Calculated properties

Calculations on MgIn$_{2}$Cl$_{4}$ (C2/m) with rVV10 yield a calculated band gap of 2.47 eV.

With r2SCAN+rVV10, we obtain for Bi$_{3}$SbSe$_{3}$Te$_{3}$ (R3m) a calculated band gap of 0.49 eV.

With HISS, we obtain for LaH$_{2}$I (R$\bar{3}$m) ([11$\bar{2}$0], [1$\bar{1}$00] shear strain component = +4.5%) a calculated band gap of 3.42 eV.

With rMS-RPBEl, we obtain for Li$_{2}$HgSiSe$_{4}$ (I$\bar{4}$2m) a calculated band gap of 1.48 eV.

Calculations on In$_{8}$SnPb (C2/m) (-2.4% biaxial strain in (010), no Poisson relaxation) with vdW-DF yield a calculated band gap of 0.00 eV.

With DFT (r2SCAN), we obtain for Zn$_{2}$Mg$_{2}$SeTe$_{3}$ (R3m) a calculated band gap of 2.08 eV.

With PBEsol+SOC, we obtain for CuAgCoBr$_{4}$ (I$\bar{4}$) a calculated band gap of 0.56 eV.

With DFT-LDA, we obtain for BaSrScTaO$_{6}$ (Cm) a calculated band gap of 3.17 eV.

Calculations on c-BP (-1% axial strain in the [110] direction) with B1WC yield a calculated band gap of 1.96 eV. Measurements on unstrained BP (zincblende, F-43m) find a band gap of 2.1 eV (300 K).

Calculations on Sc$_{2}$Te$_{3}$ (R$\bar{3}$) with hybrid DFT (HSE06) yield a calculated band gap of 0.99 eV.

With hybrid DFT (HSE06), we obtain for Al$_{2}$O$_{3}$ (Pnma) a calculated band gap of 5.26 eV. When Al2O3 (α, R-3c) is measured, the band gap is 8.8 eV (direct).

Calculations on NiSn (Pmmn) with SCAN+rVV10 yield a calculated band gap of 0.00 eV.

With hybrid DFT (HSE06), we obtain for Mg$_{3}$Y$_{3}$IrSi$_{2}$ (P$\bar{6}$2m) a calculated band gap of 0.00 eV.

With hybrid DFT (HSE06), we obtain for BaAg$_{3}$Pb (I4mm) a calculated band gap of 0.00 eV.

With evGW0@r2SCAN, we obtain for Sc2InGaN4 (P3m1) (+1.6% uniaxial strain along [0001]) a calculated band gap of 2.48 eV.

With hybrid DFT (HSE06), we obtain for Fr$_{2}$CdH$_{4}$ (I4/mmm) (fixed Fr$_{2}$MgH$_{4}$ cell) a calculated band gap of 2.42 eV.

Calculations on Ag$_{2}$Zn$_{4}$AlSi (P$\bar{6}$m2) with HSE12s yield a calculated band gap of 0.00 eV.

Calculations on Cu$_{5}$ZnAl$_{2}$ (Cmmm) with HISS yield a calculated band gap of 0.00 eV.

With PBEsol+D3, we obtain for SbTe$_{2}$ (C2/m) a calculated band gap of 0.00 eV.

With DFT (r2SCAN), we obtain for CaRuPdIn (F-43m) a calculated band gap of 0.00 eV.

Calculations on Pb3SnSeTe3 (P4/mmm) (+3% biaxial strain in the (001) plane, other dimensions held) with hybrid DFT (HSE06) yield a calculated band gap of 0.38 eV.

Calculations on Cs$_{2}$NaIrCl$_{6}$ (Fm$\bar{3}$m) (+1.6% axial strain along [110] at fixed cross-section) with hybrid DFT (HSE06) yield a calculated band gap of 3.06 eV.

Calculations on MgMnCo$_{2}$ (P4/mmm) (-2.25% (001) biaxial strain) with HSE03 (remark: doubtful: it relaxed to a cell whose proportions differ from the given one's by over 8%) yield a calculated band gap of 0.00 eV.

Calculations on Y$_{2}$Sc$_{2}$AlN$_{5}$ (R$\bar{3}$m) with GW (G0W0@r2SCAN) yield a calculated band gap of 0.95 eV.

Calculations on SrCaBiI (R3m) with HSE12s yield a calculated band gap of 1.59 eV.

Calculations on HfCoV$_{2}$Ge$_{2}$ (I4mm) with DFT (r2SCAN) yield a calculated band gap of 0.00 eV.

Calculations on rock-salt TiN (Fm-3m) with SCAN+rVV10 yield a calculated band gap of 0.00 eV. In the lab, TiN (Fm-3m) shows a band gap of 0 eV (rock-salt (B1), a metal, no gap).

Calculations on B$_{4}$N$_{2}$PAs (R3m) with hybrid DFT (HSE06) yield a calculated band gap of 0.63 eV.

Calculations on InAlN$_{2}$ (Pmn2$_{1}$) (-0.8% axial strain in the [010] direction) with r2SCAN+D3(BJ) yield a calculated band gap of 1.53 eV. In experiments on Al0.5In0.5N (alloy, wurtzite, P63mc), the optical gap is 2.56 eV (film, sputtered on sapphire, degenerate n-type 10^20-10^21 cm-3, Burstein-Moss shifted).

Calculations on Sn$_{2}$Si$_{3}$C$_{4}$Ge (P3m1) (-0.5% axial strain in the [11$\bar{2}$0] direction) with hybrid DFT (HSE06) yield a calculated band gap of 0.00 eV.

With WC, we obtain for Ti6N (P-31m) (+1.5% biaxial strain in the (0001) plane) a calculated band gap of 0.00 eV.

With hybrid DFT (HSE06), we obtain for Cu$_{3}$PtGa$_{4}$ (P4/mmm) (fixed Ir$_{3}$PtGa$_{4}$ cell) a calculated band gap of 0.00 eV.